r²SCAN run on MoN (molybdenum mononitride) in Pnma, one added atom of indium, occupying a Mo site after displacing its Mo atom finished: q_Bader(In) = 1.32 e, local magnetic moment on In = 0 μB, V_rel = 29.2 Å3, minimum In-N distance = 2.24 angstrom, minimum In-Mo distance = 2.77 angstrom
r²SCAN on r²SCAN+rVV10 geometries run on fluorinated bixbyite In2O3(111) surface (3.4 bridging F/nm²), surface In atom (bonded to 5 O, and to Cl of the adsorbate; 1.6 Å below the adsorbate-free surface's top heavy atom) beside reacted HCl (split into Cl (on In) and H (on O)), at a coverage of 0.56/nm² (remark: other products may be lower) finished: ground-state Bader charge of In = 1.91 e, QTAIM charge of In in the presence of the core hole, including the hole's charge = 2.31 e
r²SCAN on r²SCAN+rVV10 geometries run on bare CoSi2(111), ending in a Si-Co-Si trilayer, In atom (in CH3In; bonded to C, and to 3 Si and 3 Co of the surface) of reacted InMe3 (split into CH3In (on Co and Si), CH3 (on Co and Si) and CH3 (on Si)), coverage 0.91 per nm² (remark: other products may be lower) finished: ground-state Bader charge of In = 0.81 e, QTAIM charge of In in the presence of the core hole, including the hole's charge = 0.78 e, number of electrons gained by the adsorbate on core-hole formation from Bader analysis, which overestimates the charge transfer = 1.04
r²SCAN run on TaN (tantalum(III) nitride) in P-6m2, In replacing N finished: q_Bader(In) = -0.66 e, local magnetic moment on In = 0 μB, V_rel = 20.6 Å3, minimum In-Ta distance = 2.43 angstrom, minimum In-N distance = 2.97 angstrom
r²SCAN run on interstitial In in a-SiCN:H with 21 at.% H, charge state +1, averaged over cells (remark: the glass is a bond-switching model) finished: Bader net charge q_B of In at the top of the migration barrier = 0.79 e, transition-state total magnetic moment for migration = 0.0 μB, d_NN(In) at the migration transition state = 2.09 angstrom, distortion energy of the amorphous matrix at the saddle point for migration = 0.37 eV
r²SCAN run on MoP (molybdenum monophosphide) in P-6m2, one added atom of indium, occupying a P site after displacing its P atom finished: q_Bader(In) = 0.17 e, local magnetic moment on In = 0 μB, V_rel = 26.7 Å3, minimum In-P distance = 2.53 angstrom, minimum In-Mo distance = 2.59 angstrom
r²SCAN run on Ti2CN in I41/amd, interstitial In diffusion, alloy with an ordered atomic arrangement finished: Bader charge on In in the most stable configuration = 0.00 e, μ(In) in the lowest-energy state = 0 μB, ΔV_rel (ground state) = 28.8 Å3, minimum In-N distance in the ground state = 2.06 angstrom, minimum In-Ti distance in the ground state = 2.42 angstrom
r²SCAN run on CuAu-I ordered InGaAs2 in P-4m2, Ru on Ga's site, In and Ga in alternate (001) planes (the real alloy is mostly random), charge +1, atom: In with 4 As at 2.62 to 2.67 Å, 4.2 Å from the defect finished: ground-state Bader charge of In = 0.70 e, change in In Bader charge relative to the perfect crystal = -0.01 e
r²SCAN run on NbC in Fm-3m, In on Nb's site finished: q_Bader(In) = 1.49 e, local magnetic moment on In = 0 μB, V_rel = 3.6 Å3, minimum In-C distance = 2.31 angstrom
r²SCAN run on Ti3SiC2 (titanium carbosilicide) in P63/mmc, In replacing C finished: q_Bader(In) = -0.66 e, local magnetic moment on In = 0 μB, V_rel = 20.7 Å3, minimum In-Ti distance = 2.41 angstrom, minimum In-C distance = 3.10 angstrom
r²SCAN run on an extra In atom in amorphous HfO2, charge +1, mean over cells' lowest sites (remark: a learned potential made the glass) finished: net atomic charge of In from Bader analysis = 0.86 e, total spin magnetic moment = 0.0 μB
r²SCAN run on ZrB2 (zirconium boride) in P6/mmm, interstitial In diffusion finished: Bader charge on In at the saddle point = -0.05 e, transition-state indium magnetic moment = 0 μB, relaxation volume at the saddle point = 35.6 Å3, minimum In-B distance at the transition state = 2.31 angstrom, minimum In-Zr distance at the transition state = 2.61 angstrom